{"compound": "bare Mo(110)", "system": "reaction MoCl5 → MoCl4* + Cl* at a full inhibitor layer of 1,2,4-triazole (bound by triazole → C2H3N3*; 2.6 per nm²), 1.54 nm² cell", "method": "optB88-vdW//r2SCAN+rVV10", "remark": "not checked against measurements", "reaction energy (from the separated reactants to the adsorbed products) [eV]": -3.49}
{"compound": "amorphous SiO2 surface with an OH density of 4.1 nm⁻²", "system": "reaction OH* + aniline → NHPh* + H2O, simulation cell cross-section 1.45 nm²", "method": "optB88-vdW//r2SCAN+rVV10", "remark": "not checked against measurements; one patch of a glass that a learned potential made; the gaseous product is hardly bound there; the slab has a lower form", "reaction energy (from the separated reactants to the adsorbed products) [eV]": 0.44}
{"compound": "bare Ru(0001)", "system": "reaction [C4H10O3P]H* + HfCl4 → [C4H10O3P]HfCl3* + HCl at a full inhibitor layer of butylphosphonic acid (bound by BuPO3H2 → PC4H10O3* + ½ H2; 5.7 per nm²), less one molecule per cell,, 1.57 nm² cell", "method": "r2SCAN+rVV10", "remark": "not checked against measurements; the reference layer relaxed to a lower form", "reaction energy (from the separated reactants to the adsorbed products) [eV]": -1.88, "reaction energy (from the separated reactants to the separated products) [eV]": -1.45}
{"compound": "decomposition of the MoI adsorbate to Mo and I adatoms on silicon-terminated tetragonal MoSi2(112)", "method": "RPBE//rev-vdW-DF2", "remark": "this method puts whole depositions too far uphill", "reaction energy (each species adsorbed separately) [eV]": 0.73}